Simulation summary

## Br6PbTi, 2D form, uniaxial strain of +3.2% parallel to the shortest primitive vector
GLLB-SC results
remark: doubtful
hole mass (harmonic mean over directions): 1.127 m_e